DFT results

We ran rev-vdW-DF2 on a 2D sheet of InBr3 (indium(III) bromide) (C2/m, no. 12) (3-layer-thick film) and found that its calculated band-gap energy is 2.4 eV.
When CoAuF6 (P-1, no. 2) is calculated with rVV10, the calculated band-gap energy is 0.4 eV.
We ran HSEsol on a (100) slab of PdMnSrAs2 (I-4m2, no. 119) (6.2-Å-thick slab) and found that its calculated band-gap energy is 0.0 eV.
When Si2Sb2TeS5 (P1, no. 1) is calculated with HSE06+D3(BJ), the calculated band-gap energy is 1.4 eV.